Formula; System; Method; Remark; Harmonic vibrational wavenumber ν̃ [cm^-1]
bare α-quartz SiO2(0001), closed by siloxane bridges; "band of the symmetric Si-C stretch of CH3 bonded to Si (mixed with the motion of the slab's own bonds; one mode per cell) at the reacting site after the step SiMe3(NMe2) → SiMe3* + NMe2*, cell covering 1.4 square nanometres"; rev-vdW-DF2; "such values missed their lab check in r2SCAN+rVV10; the product may have lower forms; less sure, as it couples to atoms that were held"; 584